First-principles data

## SrThI6 (R-3)
SG4 results
remark: without LO-TO splitting
highest optical phonon frequency at Γ: 140 cm⁻¹

## Ti2ZnN MAX phase
AM05 results
wavenumber of the lowest-lying optical phonon at the Brillouin zone centre (negative if imaginary): 89.16 cm⁻¹

## ordered Sc0.25Ga0.25Al0.5N (P4mm)
MS0 results
hole effective mass (harmonic mean over directions): 0.367 m_e

## cesium (Cs) (R-3m)
r2SCAN+SOC results
basal-plane ρλ: 31.52 10⁻¹⁶ Ω m²
ρ × λ parallel to the c axis: 31.52 10⁻¹⁶ Ω m²